Al2Ga3TlSb6 (P3m1, No. 156) by HISS -> volume per atom 29.7 Å^3/atom
dihafnium sulfide (P-3m1, No. 164) by PET-OMAD-S (machine-learned potential) -> shear modulus (VRH average) 59.30 GPa, VRH Young's modulus 154.1 GPa, elastic tensor component C11 203.8 GPa, elastic tensor component C12 67.00 GPa, elastic tensor component C13 104.7 GPa, elastic tensor component C33 195.9 GPa